Computed values

Rb2AgAsS4 in P-1, (10-1) slab, Ag termination above Rb2S2 by r²SCAN+rVV10 → calculated surface gap 1.60 eV